At the DFT-PBEsol level, Al<sub>2</sub>Co<sub>2</sub>LaB (space group #123) shows a formation energy from the elements of -0.46 eV/atom.
At the DFT-PBEsol level, Zn<sub>2</sub>K<sub>2</sub>STe<sub>2</sub> (space group #12) shows a formation energy from the elements of -0.80 eV/atom.
At the rVV10 level, WZrS<sub>2</sub>Te<sub>2</sub> (space group #156) shows a formation energy from the elements of -0.69 eV/atom.
According to DFT (LDA), NaK<sub>3</sub>N<sub>4</sub>Cl<sub>2</sub> (space group #8) has a formation energy from the elements of -1.04 eV/atom.
At the SOGGA level, ordered Sn<sub>0.75</sub>Ge<sub>0.25</sub>Te (space group #6) (remark: doubtful: it includes the strain energy of another functional's geometry) shows a formation energy from the elements of -0.19 eV/atom.
At the PET-OMat-S (machine-learned potential) level, InHg<sub>2</sub>AgSe<sub>2</sub>S<sub>2</sub> (space group #8) shows a formation energy from the elements of -0.27 eV/atom.
According to r²SCAN+rVV10, Sn<sub>3</sub>CuO<sub>4</sub> (space group #25) has a formation energy from the elements of -1.18 eV/atom.
At the DFT-r2SCAN level, Al<sub>5</sub>GaSbAs<sub>5</sub> (space group #156) shows a formation energy from the elements of -0.51 eV/atom.
At the rVV10 level, BeMgSn2P4 (space group I-42m) shows a formation energy from the elements of -0.29 eV/atom.
At the DFT (LDA) level, AgAuF<sub>6</sub> (space group #149) shows a formation energy from the elements of -1.19 eV/atom.
According to vdW-DF-C09, Ni<sub>2</sub>HfP<sub>2</sub> (space group #164) has a formation energy from the elements of -0.88 eV/atom.
According to DFT-HSE06, AuScSi (space group #216) (remark: doubtful: it includes the strain energy of another functional's geometry) has a formation energy from the elements of -0.72 eV/atom.
According to DFT-PBEsol, SnAuSr (space group #129) has a formation energy from the elements of -0.64 eV/atom.
According to LAK, L12 AuPd<sub>3</sub> (space group #221) has a formation energy from the elements of -0.08 eV/atom.
At the MACE-MPA-0 (machine-learned potential) level, MgPbSn4Se6 (space group P2/m) shows a formation energy from the elements of -0.56 eV/atom.
According to PET-OMat-S (machine-learned potential), RbAuC2 (space group P4/mmm) has a formation energy from the elements of 0.10 eV/atom.